First-principles data

According to TASK, AlSi$_{2}$HS (P3m1) has a reciprocal of the direction-averaged inverse hole effective mass of 0.284 m₀.
At the DFT-PBEsol level, Mg$_{2}$AuGaSe$_{4}$ (I$\bar{4}$2m) shows a reciprocal of the direction-averaged inverse hole effective mass of 0.359 m₀, a Voigt–Reuss–Hill shear modulus of 16.00 GPa, a Young's modulus E in the Hill approximation of 43.82 GPa, an elastic stiffness coefficient c$_{11}$ of 70.01 GPa and an elastic stiffness coefficient c$_{12}$ of 52.90 GPa.